Simulation summary

formula  symmetry  method  result
TiMo2NbC2  Pm  r2SCAN  phonon-limited resistivity at 300 K 27.9 μΩ cm
W2IrRh  Cmmm  r2SCAN  volume 14.8 Å³/atom